Computed values

[DFT-r2SCAN] extra Au atom in FSG dielectric (SiOF) (7% F), in the 0 charge state, mean over the most stable site of each cell (remark: this method missed its lab check; the glass is a bond-switching model): first-neighbour distance of the Au atom = 3.09 Å